* MgSnB4 (magnesium tin boride) (space group P6/mmm): r2SCAN meta-GGA volume 11.2 Å³ per atom
* Cd3Hg3Se2Te4 (space group Cm): DFT (PBEsol) volume 32.2 Å³ per atom